First-principles data

At the ωB97M-V//ωB97X-D3(BJ) level, the gas-phase dissociation TiEtCl⁻ (rearranged) → TiEt⁻ + Cl (remark: not checked against measurements; a ground state's spin is unsure) shows a dissociation energy D_0 of 4.98 eV. At the ωB97M-V//ωB97X-D3(BJ) level, the gas-phase dissociation SeHI⁻ → SeH + I⁻ (remark: not checked against measurements) shows a dissociation energy D_0 of 0.60 eV. At the ωB97M-V//ωB97X-D3(BJ) level, the gas-phase dissociation Zn(MeCp)⁻ (rearranged) → Zn + MeCp⁻ (remark: not checked against measurements) shows a dissociation energy D_0 of 0.73 eV. According to ωB97M-V//ωB97X-D3(BJ), the unimolecular decomposition of the isolated Ti(NH2)3 cation to Ti(NH2)2 + NH2⁺ (remark: not checked against measurements) has a dissociation energy D_0 of 8.69 eV. According to ωB97M-V//ωB97X-D3(BJ), the gas-phase dissociation B(OEt)⁻ (in loosely held pieces) → B⁻ + OEt (remark: not checked against measurements; a structure keeps a stray imaginary mode) has a dissociation energy D_0 of 6.76 eV. At the ωB97M-V//ωB97X-D3(BJ) level, the gas-phase dissociation GeH2(vinyl)⁻ → GeH(vinyl) + H⁻ (remark: not checked against measurements) shows a dissociation energy D_0 of 3.07 eV. At the ωB97M-V//ωB97X-D3(BJ) level, the Cl⁻ + PO2 dissociation channel of isolated PO2Cl⁻ (remark: not checked against measurements) shows a dissociation energy D_0 of 2.01 eV. At the ωB97M-V//ωB97X-D3(BJ) level, anion dissociation (LaOCl⁻ → LaCl⁻ + O, gas phase) (remark: not checked against measurements) shows a dissociation energy D_0 of 7.59 eV. At the ωB97M-V//ωB97X-D3(BJ) level, the gas-phase dissociation MoOCl(OH)⁻ → MoCl(OH)⁻ + O (remark: not checked against measurements) shows a dissociation energy D_0 of 6.84 eV. According to ωB97M-V//ωB97X-D3(BJ), [Se(OH)]⁻ → OH + Se⁻ (gas phase) (remark: not checked against measurements) has a dissociation energy D_0 of 2.55 eV. According to ωB97M-V//ωB97X-D3(BJ), the gas-phase dissociation SiEtF3⁺ → SiEtF2 + F⁺ (remark: not checked against measurements) has a dissociation energy D_0 of 13.68 eV. At the ωB97M-V//ωB97X-D3(BJ) level, the gas-phase dissociation HfCl3(NMe2)⁻ → HfCl3 + NMe2⁻ (remark: not checked against measurements) shows a dissociation energy D_0 of 4.35 eV. At the ωB97M-V//ωB97X-D3(BJ) level, the gas-phase unimolecular decomposition of the SnClBr cation to SnCl + Br⁺ (remark: not checked against measurements) shows a dissociation energy D_0 of 5.29 eV. According to ωB97M-V//ωB97X-D3(BJ), the O⁻ + WS2 dissociation channel of isolated WOS2⁻ (remark: not checked against measurements; a ground state's spin is unsure) has a dissociation energy D_0 of 8.71 eV. At the ωB97M-V//ωB97X-D3(BJ) level, the gas-phase dissociation TeMe(SMe)⁺ → TeMe + SMe⁺ (remark: not checked against measurements) shows a dissociation energy D_0 of 3.62 eV. At the ωB97M-V//ωB97X-D3(BJ) level, H⁺ loss from the rearranged gas-phase ZrH3Cl⁺ ion to give ZrH2Cl (remark: not checked against measurements; a structure keeps a stray imaginary mode) shows a dissociation energy D_0 of 8.20 eV. At the ωB97M-V//ωB97X-D3(BJ) level, the unimolecular decomposition of the isolated C2HF cation to CF + CH⁺ (parent molecule: fluoroacetylene) (remark: not checked against measurements) shows a dissociation energy D_0 of 7.14 eV. At the ωB97M-V//ωB97X-D3(BJ) level, the gas-phase dissociation 4-NCC6H4NH2⁺ → C7H4N⁺ (SMILES N#Cc1cc[c]cc1) + NH2 (parent molecule: 4-aminobenzonitrile) (remark: not checked against measurements) shows a dissociation energy D_0 of 5.19 eV. According to ωB97M-V//ωB97X-D3(BJ), the gas-phase dissociation NbF4(NHMe)⁻ → NbF4 + NHMe⁻ (remark: not checked against measurements) has a dissociation energy D_0 of 4.53 eV. According to ωB97M-V//ωB97X-D3(BJ), the gas-phase dissociation ZnEt2(NHMe2)⁻ (in loosely held pieces) → ZnEt(NHMe2) + C2H5⁻ (remark: not checked against measurements; the ion is at best metastable; a dipole-bound anion wouldn't show in this basis) has a dissociation energy D_0 of 2.46 eV. At the ωB97M-V//ωB97X-D3(BJ) level, the loss of F⁻ from the loosely bound CHFBr2⁻ complex to give CHBr2 in the gas phase (remark: not checked against measurements) shows a dissociation energy D_0 of 2.31 eV. According to ωB97M-V//ωB97X-D3(BJ), the gas-phase dissociation Si(SiCl3)Cl⁻ → SiCl + SiCl3⁻ (remark: not checked against measurements) has a dissociation energy D_0 of 1.83 eV. At the ωB97M-V//ωB97X-D3(BJ) level, the gas-phase dissociation HfCl2(OMe)⁺ → HfCl2 + OCH3⁺ (rearranged) (remark: not checked against measurements) shows a dissociation energy D_0 of 5.14 eV. At the ωB97M-V//ωB97X-D3(BJ) level, the gas-phase dissociation MoF5(SH)⁺ (rearranged) → MoF4(SH)⁺ + F (remark: not checked against measurements) shows a dissociation energy D_0 of 2.94 eV. At the ωB97M-V//ωB97X-D3(BJ) level, the F⁻ + COF2 dissociation channel of isolated CF3O⁻ (parent molecule: trifluoromethoxy radical) (remark: not checked against measurements) shows a dissociation energy D_0 of 2.19 eV. According to ωB97M-V//ωB97X-D3(BJ), the gas-phase dissociation HiPr-fmd⁺ → (CH3)2CHNCHNH⁺ (rearranged) + iPr (parent molecule: N,N'-diisopropylformamidine) (remark: not checked against measurements) has a dissociation energy D_0 of 1.34 eV. According to ωB97M-V//ωB97X-D3(BJ), the gas-phase dissociation AlCl(PH3)⁺ → Al(PH3) + Cl⁺ (remark: not checked against measurements) has a dissociation energy D_0 of 10.40 eV. At the ωB97M-V//ωB97X-D3(BJ) level, the gas-phase dissociation SiMe3F⁺ → SiMe2F + CH3⁺ (remark: not checked against measurements) shows a dissociation energy D_0 of 4.03 eV. According to ωB97M-V//ωB97X-D3(BJ), the gas-phase dissociation C2HF⁻ → C2F⁻ + H (parent molecule: fluoroacetylene) (remark: not checked against measurements; the ion is at best metastable) has a dissociation energy D_0 of 2.25 eV. According to ωB97M-V//ωB97X-D3(BJ), the gas-phase dissociation ZrCl(OMe)3⁻ → Zr(OMe)3⁻ + Cl (remark: not checked against measurements; the ion is at best metastable; a dipole-bound anion wouldn't show in this basis) has a dissociation energy D_0 of 4.92 eV. At the ωB97M-V//ωB97X-D3(BJ) level, the gas-phase dissociation Hf(NH2)2(NMe2)⁻ → Hf(NH2)2 + NMe2⁻ (remark: not checked against measurements; the spin-orbit correction may lower a closed shell slightly too much) shows a dissociation energy D_0 of 3.44 eV. According to ωB97M-V//ωB97X-D3(BJ), the gas-phase dissociation BHI2⁺ (rearranged) → BHI⁺ + I (remark: not checked against measurements) has a dissociation energy D_0 of 1.29 eV.